Computed values

compound; system; method; remark; result
non-crystalline In–Ga–Zn oxide with [In]:[Ga]:[Zn] = 2:1:2; "O atom (bonded to 3 In and 1 Zn; 3.05 Å from the defect) at an O vacancy holding one H (charge -1; as H on metal; the missing O was bonded to 2 In, 1 Ga and 1 Zn; nearest metals Zn at 1.9 Å, In at 2.0 Å, In at 2.5 Å, Ga at 2.6 Å and Zn at 3.2 Å)"; r2SCAN; "such values missed their lab check; a learned potential made the glass; metals trap two of the electrons, and in HSE06 such forms are almost never as stable as charge +1"; "electric quadrupole coupling constant C_Q of the O-17 nucleus 2.30 MHz; quadrupolar asymmetry parameter ηQ 0.38"
non-crystalline In–Ga–Zn oxide with [In]:[Ga]:[Zn] = 4:2:3; "O atom (bonded to 2 In and 2 Zn; 2.75 Å from the defect) at an O vacancy holding one H (charge -1; as H on metal; the missing O was bonded to 2 In and 1 Ga; nearest metals Ga at 1.7 Å, In at 2.1 Å, Zn at 2.7 Å, In at 3.4 Å and Zn at 3.5 Å)"; r2SCAN; "such values missed their lab check; a learned potential made the glass; it may ionize in a larger cell; metals trap two of the electrons, and in HSE06 such forms are almost never as stable as charge +1; includes a lasting rearrangement of the glass; the sign means little, as η is near 1"; "electric quadrupole coupling constant C_Q of the O-17 nucleus -2.23 MHz; quadrupolar asymmetry parameter ηQ 0.96"
non-crystalline InGaZnO₄; "O atom (neighbours Ga at 1.91 Å (which has 4 O), In at 2.08 Å (5 O), Zn at 2.19 Å (4 O), In at 2.38 Å (3 O); 2.98 Å from the defect) at an O vacancy holding one H (charge -1; as H on metal; the missing O was bonded to 3 In and 1 Zn; nearest metals In at 2.1 Å, Zn at 2.3 Å, In at 2.5 Å, In at 2.8 Å and Ga at 3.0 Å)"; r2SCAN; "such values missed their lab check; a learned potential made the glass; it may ionize in a larger cell; metals trap two of the electrons, and in HSE06 such forms are almost never as stable as charge +1; includes a lasting rearrangement of the glass"; "electric quadrupole coupling constant C_Q of the O-17 nucleus 3.50 MHz; quadrupolar asymmetry parameter ηQ 0.61"
non-crystalline In–Ga–Zn oxide with [In]:[Ga]:[Zn] = 3:1:2; "O atom (neighbours Zn at 2.02 Å (which has 4 O), In at 2.15 Å (5 O), In at 2.17 Å (6 O), Zn at 2.23 Å (5 O); 3.23 Å from the defect) at an O vacancy holding one H (charge +1; as H on metal; the missing O was bonded to 2 In and 2 Zn; nearest metals Zn at 1.8 Å, In at 2.1 Å, In at 2.5 Å, Zn at 2.6 Å and In at 3.1 Å)"; HSE06 on r²SCAN geometries; "such values missed their lab check; a learned potential made the glass"; "electric quadrupole coupling constant C_Q of the O-17 nucleus 4.19 MHz; quadrupolar asymmetry parameter ηQ 0.28"
non-crystalline In–Ga–Zn oxide with [In]:[Ga]:[Zn] = 1:3:2; "O atom (neighbours Zn at 1.97 Å (which has 4 O), In at 2.06 Å (4 O), In at 2.08 Å (5 O); 2.55 Å from the defect) at interstitial H (charge -1; as H on metal; nearest metals Ga at 1.5 Å, Zn at 2.5 Å, In at 2.5 Å, Ga at 3.0 Å and Zn at 3.4 Å)"; LAK on r²SCAN geometries; "such values missed their lab check; a learned potential made the glass; usually not the lowest form at this charge"; "electric quadrupole coupling constant C_Q of the O-17 nucleus 4.78 MHz; quadrupolar asymmetry parameter ηQ 0.19"
non-crystalline In–Ga–Zn oxide with [In]:[Ga]:[Zn] = 2:1:3; "O atom (bonded to 3 In and 1 Zn; 2.87 Å from the defect) at an O vacancy holding two H (charge +2; as one H on metal and a hydroxyl; the missing O was bonded to 1 In and 2 Zn; nearest metals Zn at 1.9 Å, In at 2.2 Å, Zn at 2.4 Å, In at 3.1 Å and Zn at 3.6 Å)"; r2SCAN; "such values missed their lab check; a learned potential made the glass"; "electric quadrupole coupling constant C_Q of the O-17 nucleus 3.76 MHz; quadrupolar asymmetry parameter ηQ 0.64"
non-crystalline Ga₂O₃; "O atom (bonded to 3 Ga; 3.46 Å from the defect) at interstitial H (charge -1; as a hydroxyl; nearest metals Ga at 2.5 Å, Ga at 2.5 Å, Ga at 2.8 Å, Ga at 3.0 Å and Ga at 3.0 Å)"; HSE06 on r²SCAN geometries; "such values missed their lab check; a learned potential made the glass; metals trap two of the electrons, and in HSE06 such forms are almost never as stable as charge +1; includes a lasting rearrangement of the glass"; electric quadrupole coupling constant C_Q of the O-17 nucleus 5.60 MHz
non-crystalline In–Ga–Zn oxide with [In]:[Ga]:[Zn] = 5:1:6; "O atom (bonded to 1 In and 3 Zn; 2.53 Å from the defect) (the lower in coupling of 2 such) at interstitial H (charge -1; as H on metal; nearest metals In at 1.9 Å, Zn at 1.9 Å, Zn at 2.4 Å, In at 2.5 Å and Ga at 3.2 Å)"; LAK on r²SCAN geometries; "such values missed their lab check; a learned potential made the glass; usually not the lowest form at this charge"; electric quadrupole coupling constant C_Q of the O-17 nucleus -3.02 MHz
amorphous In-Zn-O with In:Zn = 1:3; O atom (bonded to 1 In and 3 Zn at 1.97 to 2.26 Å), quenched sample no. 1, free of defects; r2SCAN; "such values missed their lab check; a learned potential made the glass"; "electric quadrupole coupling constant C_Q of the O-17 nucleus -3.25 MHz; quadrupolar asymmetry parameter ηQ 0.87"
amorphous In-Ga-Zn oxide (In:Ga:Zn = 1:1:2); "O atom (bonded to 2 In and 1 Zn; 2.58 Å from the defect) at an O vacancy holding two H (charge 0; as two H on metals; the missing O was bonded to 2 In and 2 Zn; nearest metals Zn at 1.8 Å, In at 2.2 Å, In at 2.4 Å, Zn at 3.0 Å and Ga at 3.4 Å)"; r2SCAN; "such values missed their lab check; a learned potential made the glass"; "electric quadrupole coupling constant C_Q of the O-17 nucleus 4.83 MHz; quadrupolar asymmetry parameter ηQ 0.50"
amorphous In-Zn oxide (In:Zn = 2:1); "O atom (bonded to 2 In and 1 Zn; 2.90 Å from the defect) at an O vacancy (charge 0; the missing O was bonded to 3 In and 1 Zn; nearest metals In at 1.7 Å, Zn at 1.8 Å, In at 2.2 Å, In at 3.0 Å and In at 3.3 Å)"; HSE06 on r²SCAN geometries; "such values missed their lab check; a learned potential made the glass; it may ionize in a larger cell"; electric quadrupole coupling constant C_Q of the O-17 nucleus 5.35 MHz
amorphous In-Zn-O with In:Zn = 1:2; "O atom (bonded to 2 In and 2 Zn; 3.92 Å from the defect) at interstitial H (charge -1; as a hydroxyl; nearest metals Zn at 2.3 Å, Zn at 2.4 Å, Zn at 2.5 Å, In at 2.8 Å and Zn at 3.0 Å)"; HSE06 on r²SCAN geometries; "such values missed their lab check; a learned potential made the glass; metals trap two of the electrons, and in HSE06 such forms are almost never as stable as charge +1"; electric quadrupole coupling constant C_Q of the O-17 nucleus 2.13 MHz